Calculations on Ti4Pt3NiGe4 (R3m) (+3% biaxial strain in the (0001) plane, other dimensions held) with mBJ yield a calculated minimum vertical band gap of 1.130 eV.